{"formula": "COOH* on F-precovered Mo(321), 10.8 F nm⁻²", "case": "1.11 nm² cell", "xc": "rev-vdW-DF2", "remark": "the layer rearranges into a higher form than its reference, and a lower one may exist", "shortest O-Mo distance (adsorbate O, surface Mo) [angstrom]": 2.19, "shortest C-Mo distance (adsorbate C, surface Mo) [angstrom]": 2.12, "O-C bond length of the adsorbed species [angstrom]": 1.32, "O-H bond length of the adsorbed species [angstrom]": 0.99}